Computed values

Task: estimate the DFT-r2SCAN result for the (100) surface of MoCoNi<sub>2</sub>Si<sub>5</sub> (Imm2) (7.6 Å thick film).
Answer: work function 4.54 eV

Task: estimate the vdW-DF-cx result for the (0001) surface of VMo4 (R-3m) (17.9 Å film).
Answer: work function 3.55 eV

Q: What does DFT-r2SCAN give for the (11-20) surface of CoPdNi<sub>4</sub> (P3m1) (3.8 Å thick film)?
A: The work function is 4.39 eV.

Task: estimate the DFT-r2SCAN result for a film, in (110) orientation, of Au<sub>8</sub>Sb (thickness ~13 Å, Pd replacing the outermost Au atoms).
Answer: work function 4.68 eV

Q: What does DFT-HSE06 give for the (100) surface of Y<sub>4</sub>SiSe<sub>3</sub> (I4/mmm) (11.4 Å thick film) (remark: doubtful)?
A: The work function is 2.73 eV.

Q: What does DFT (LDA) give for the (100) surface of WRh<sub>3</sub> (Pmmn) (10.8 Å thick film)?
A: The work function is 5.43 eV.

Q: What does HSE03 give for the (100) surface of Ta<sub>6</sub>Nb (C2/m) (5.1 Å thick film)?
A: The work function is 4.10 eV.

Q: What does DFT-HSE06 give for the (11-20) surface of FeCo<sub>2</sub>Ni (R3m) (7.4 Å thick film) (remark: doubtful: the run may have ended in a false, metastable or unconverged electronic or spin state)?
A: The work function is 4.19 eV.

Task: estimate the DFT-r2SCAN result for the (110) surface of ScNi2Al (Fm-3m) (4.2 Å film).
Answer: work function 3.51 eV

Q: What does DFT-PBEsol give for the (100) surface of YCoRuGe<sub>2</sub> (I-4m2) (6.1 Å thick film)?
A: The work function is 4.37 eV.

Q: What does mBEEF give for the (100) surface of SrPdAl<sub>3</sub> (I4mm) (13.0 Å thick film)?
A: The work function is 3.91 eV.

Task: estimate the BEEF-vdW result for the (11-20) surface of HgSbAs (P3m1) (21.8 Å film).
Answer: work function 4.40 eV

Task: estimate the DFT-HSE06 result for the (10-10) surface of CoAl<sub>6</sub>Ge<sub>2</sub> (P-62m) (11.5 Å thick film).
Answer: work function 3.88 eV

Q: What does DFT-r2SCAN give for the (001) surface of ZrMoGe (Pnma) (8.3 Å thick film)?
A: The work function is 4.17 eV.

Q: What does DFT (LDA) give for the (11-20) surface of CaCu<sub>2</sub>As<sub>2</sub> (P-3m1) (8.0 Å thick film)?
A: The work function is 4.32 eV.

Q: What does r2SCAN-L give for the (100) surface of VCr2Mn (I4/mmm) (10.0 Å film)?
A: The work function is 4.76 eV.